Simulation summary

MACE-MPA-0 (machine-learned potential) run on orthorhombic ordered Hf₀.₂₅Zr₀.₂₅Ti₀.₅O₂ (C222), uniaxially strained by +0.8% along [001] finished: energy relative to the unstrained structure = 0.393 meV atom⁻¹, longitudinal stress in uniaxial tension (+) or compression (−) = 1.186 GPa
PET-MAD-S 1.6+D3(BJ) (machine-learned potential) run on monoclinic ordered Sc₀.₅In₀.₁₂₅Al₀.₂₅Ga₀.₁₂₅N (P2/m), uniaxially strained by +1% along [010] finished: energy relative to the unstrained structure = 1.208 meV atom⁻¹, longitudinal stress in uniaxial tension (+) or compression (−) = 3.839 GPa
MACE-MPA-0+D3(BJ) (machine-learned potential) run on rhombohedral cadmium zirconate (CdZrO₃) (R3c), +1% isotropic strain within the (10-10) plane finished: energy relative to the unstrained structure = 1.807 meV atom⁻¹, mean in-plane normal stress in the tension-positive convention = 2.182 GPa
DFT (PBE) run on β-trigermanium tetranitride (P6₃/m), +3% isotropic strain within the (0001) plane finished: energy relative to the unstrained structure = 26.64 meV atom⁻¹, mean in-plane normal stress in the tension-positive convention = 10.71 GPa